A neutral vacant O site in rhombohedral Zr3O [R-3c, rhombohedral] (32-atom cell, O-rich) was studied in MACE-MPA-0 (machine-learned potential), where its formation energy equals 5.9 eV.
Within PBE, Ga replacing Si in orthorhombic ordered Ge0.5Si0.5O2 [Cmmm, orthorhombic] (1 in 8) is found to have a calculated widest gap near the Fermi level of 2.608 eV and a calculated gap between filled and empty levels of 0.000 eV.
A neutral N interstitial in HfTiN2 [P4/mmm] (32-atom cell, from the pure elements) was studied in PBE (remark: doubtful: it includes the strain energy of another functional's geometry), where its formation energy equals 2.7 eV.
An ultrathin sheet of ordered Mo0.25W0.75S2 was studied in optB86b-vdW, where its ionization potential equals 5.9 eV.
monoclinic ordered Ge0.4Si0.6 [C2/m, monoclinic] was studied in PBEsol, where its shortest distance between two atoms other than H equals 2.355 Å.
Neutral antisite Ge on the Si sublattice in rhombohedral Li2CdSiGe2 [R3m, rhombohedral] (24-atom cell) was studied in LDA, where its density of states within about 0.4 eV of the Fermi level equals 0.220 states/eV per atom.
Within PET-OMAD-S (machine-learned potential), tetragonal B2SbAs [P-4m2, tetragonal] is found to have an elastic Debye temperature of 498.2 K.
Within PBE+D3(BJ), Pb replacing In (site 4 of 4) in trigonal ordered InSe0.75S0.25 [P3m1, trigonal] (under +1% of biaxial strain in the (0001) plane, 25% Pb) (remark: doubtful) is found to have a net spin moment of the cell of 0.179 μB and a largest spin moment on one atom of 0.029 μB.
Within HSE06@PBE, the (001) face of orthorhombic KO4Cl [Pnma, orthorhombic] (7.3 Å film) is found to have an electron affinity of 1.2 eV.
Within PBEsol, the (110) surface of Cs2NaFeF6 [Fm-3m] (12.3 Å film) is found to have a magnetic moment of 0.5 μB/atom.
The (111) surface of Ru2P [Fm-3m] (9.5 Å film) was studied in PBEsol, where its work function equals 4.8 eV.
Within SevenNet-l3i5 (machine-learned potential), the (110) surface of CsNaAu2 [P4/mmm] (11.1 Å film) is found to have a surface energy of 0.1 J/m2.
The (11-20) face of delafossite silver indium oxide (6.6 Å film) was studied in HSEsol, where its ionization potential equals 5.9 eV.
tetragonal Nb3B2 [P4/mbm, tetragonal] was studied in r2SCAN, where its density of states within about 0.4 eV of the Fermi level equals 0.288 states/eV per atom.
Within MACE-MPA-0 (machine-learned potential), rhombohedral InAlO3 [R3c, rhombohedral] (remark: without LO-TO splitting) is found to have a highest zone-center phonon of 650 cm-1.
MgCd [P3m1] was studied in r2SCAN, where its density of states within about 0.4 eV of the Fermi level equals 0.353 states/eV per atom.
Within PBE, ZnSnN2 [R3m] is found to have a calculated band gap of 0.0 eV.
Within rev-vdW-DF2, a sheet of GeSb2SeTe3 [R3m] (2 layers) is found to have a mean distance to the nearest neighbour of 2.929 Å, a height between the outermost atoms of 24.63 Å and a mean spacing of the layers of 13.64 Å.
As replacing O in cubic potassium metatantalate (KTaO3) [Pm-3m, cubic] (1 in 24) was studied in PBE0 (remark: doubtful), where its calculated widest gap near the Fermi level equals 1.017 eV. As measured, KTaO3 (Pm-3m) has a band gap of 3.6 eV (n-type).
Within PET-OMat-S (machine-learned potential), Ti3Co3GeSi2 [P-62m] is found to have an elastic constant C44 of 110.6 GPa and a Poisson's ratio (Hill average) of 0.283.
Within SevenNet-0 (machine-learned potential), Hf2Ti2NbC2N3 [Imm2] is found to have a formation energy of -1.4 eV/atom.
Within r2SCAN, CeCu2SiGe [I4mm] is found to have a density of states within about 0.4 eV of the Fermi level of 0.494 states/eV per atom, a spin polarisation near the Fermi level of 50.19 % and a largest spin moment on one atom of 0.831 μB.
tetragonal BaSrZr2O6 [I-42m, tetragonal] was studied in SevenNet-l3i5 (machine-learned potential), where its formation energy equals -3.2 eV/atom.
Within r2SCAN, Sn substituting for Ga (site 1 of 2) in Ag2Ga [P-62m] (1 in 9) is found to have a substitution energy of 0.5 eV.